First-principles data

When ordered Rb$_{0.5}$Na$_{0.5}$ZnAs [P4mm, tetragonal] is calculated with vdW-DF2, the atomic volume is 27 Å³/atom.

We ran TM on ordered In$_3$SbSe$_{1.5}$S$_{0.5}$ [Amm2, orthorhombic] and found that its DOS within ~0.4 eV of E$_F$ is 0.327 states/eV per atom.

When RuAuSn$_4$ intermetallic [P4/mmm, tetragonal] is calculated with GGA-PBEsol, the basal-plane ρλ is 16.68 10⁻¹⁶ Ω m², the out-of-plane (c-axis) ρλ product is 21.15 10⁻¹⁶ Ω m², the VRH Poisson's ratio is 0.364, the polycrystalline longitudinal sound velocity is 3.739 km s⁻¹, the transverse elastic wave velocity in the polycrystal is 1.728 km s⁻¹ and the Debye temperature from elastic constants is 205.3 K.

When FePtNi10 [C2/m] (-1.6% uniaxial strain along [010]) is calculated with r²SCAN+rVV10, the DOS within ~0.4 eV of E$_F$ is 0.948 states/eV per atom, the degree of spin polarisation around E$_F$ is -69.71 % and the maximum local spin moment is 3.245 Bohr magnetons.

We ran WC on calcium niobium phosphide (CaNbP) [P4/nmm, tetragonal] and found that its DOS within ~0.2 eV of E$_F$ is 0.813 states/eV per atom.

When ScTiAuGa intermetallic [P4mm, tetragonal] is calculated with GGA-PBEsol, the lowest ω$_{opt}$(Γ) (< 0 if imaginary) is 93.49 cm^-1, the basal-plane resistivity due to electron-phonon scattering at room temperature is 31.27 μΩ cm, the c-axis electron-phonon resistivity at room temperature is 50.79 μΩ cm, the λ$_e$-ph is 0.402 and the mean free path of electrons at room temperature is 3.740 nm.

When calcium thallium iodide (CaTl$_2$I$_4$) [C2/m, monoclinic] (-3.6% [010] uniaxial strain, lateral dimensions fixed) is calculated with GGA-PBEsol (remark: without LO-TO splitting), the maximum zone-center phonon frequency (no LO-TO splitting) is 195 cm^-1.

We ran r2SCAN meta-GGA on ScGaN2 [P4/nmm] and found that its atomic volume is 11 Å³/atom.

We ran HSE06 hybrid DFT on barium rhenium hydride (Ba$_2$ReH$_7$) [Cm, monoclinic] (under biaxial strain of -1.6% in the (001) plane) and found that its calculated band-gap energy is 2.4 eV.

When cesium sodium scandium selenide (CsNa$_2$Sc$_3$Se$_6$) [Cm, monoclinic] is calculated with PET-OMat-S (machine-learned potential), the bulk elastic modulus is 38 GPa.

We ran GGA-PBEsol on Sc$_2$MoAl$_3$ intermetallic [R$\bar{3}$m, rhombohedral] and found that its lowest ω$_{opt}$(Γ) (< 0 if imaginary) is 127.3 cm^-1, its basal-plane resistivity due to electron-phonon scattering at room temperature is 42.38 μΩ cm, its c-axis electron-phonon resistivity at room temperature is 44.73 μΩ cm, its λ$_e$-ph is 0.477 and its mean free path of electrons at room temperature is 3.602 nm.

When Heusler GaCo$_2$Fe (under biaxial strain of +2.4% in the (001) plane) is calculated with r2SCAN meta-GGA, the density is 8.674 g/cc, the mean nearest-neighbour distance is 2.475 Å, the minimum first-shell distance around Co is 2.475 Å, the longest Co–X distance (X = first-shell neighbor) is 2.475 Å and the lattice strain perpendicular to the (001) planes is -2.536 %.

We ran r2SCAN meta-GGA on SnHgCu$_2$SSe$_3$ [Cm, monoclinic] and found that its density is 6.237 g/cc, its mean nearest-neighbour distance is 2.399 Å, its unit cell dimension a is 8.186 Å, its b-axis lattice constant is 8.200 Å, its cell length c is 6.979 Å and its lattice parameter β (conventional cell) is 125.6 degrees.

When SrCdSn2O6 [R3] is calculated with r2SCAN meta-GGA, the G$_{VRH}$ is 50.51 GPa, the isotropic Young's modulus in the Voigt–Reuss–Hill (VRH) scheme is 134.6 GPa, the ω$_{max}$(Γ) of the simulation cell is 632.7 cm^-1, the energy relative to the composition-weighted average of CdSnO$_3$ and SrSnO$_3$ in their R$\bar{3}$ forms is -1.251 meV per atom, the VRH Poisson's ratio is 0.332 and the polycrystalline longitudinal sound velocity is 5.619 km s⁻¹.

When AgSrPO$_4$ [I$\bar{4}$, tetragonal] is calculated with r2SCAN meta-GGA, the harmonic mean of the directional hole effective masses is 6.619 m₀.

We ran r²SCAN+SOC on ordered TaSnS$_{3.5}$Se$_{0.5}$ [P3m1, trigonal] (+1.5% [11$\bar{2}$0] uniaxial strain) and found that its DOS within ~0.4 eV of E$_F$ is 0.312 states/eV per atom.

We ran DFT-LDA on Cu2SnGeO6 [Pmm2] (remark: not the ground state) and found that its DOS within ~0.4 eV of E$_F$ is 0.355 states/eV per atom, its degree of spin polarisation around E$_F$ is -14.26 % and its maximum local spin moment is 0.272 Bohr magnetons.

We ran GGA-PBEsol on TiTaRuAl$_5$ intermetallic [P4/mmm, tetragonal] (remark: without LO-TO splitting) and found that its maximum zone-center phonon frequency (no LO-TO splitting) is 356 cm^-1.

When YLuInO2 [I4mm] is calculated with GGA-PBEsol, the atomic volume is 19 Å³/atom.

When lanthanum scandium phosphide (LaScP) [I4/mmm, tetragonal] is calculated with vdW-DF-cx, the ΔH$_f$ is -1.1 eV per atom.

When tantalum niobium tungsten carbide (TaNb$_2$W$_3$C$_3$) [P3m1, trigonal] is calculated with WC, the calculated band-gap energy is 0.0 eV.

We ran GGA-PBEsol on GaAl2B2Sb5 [R3m] (-1% uniaxial strain along [0001]) and found that its strain energy per atom is 1.005 meV per atom and its uniaxial stress σ (positive in tension) is -1.325 GPa.

When lithium thallium sulfide (LiTlS) [P3m1, trigonal] is calculated with RPA@r²SCAN, the ΔH$_f$ is -0.9 eV per atom.

We ran HSE12s on MgSn8 [I4/mmm] and found that its DOS within ~0.2 eV of E$_F$ is 0.465 states/eV per atom.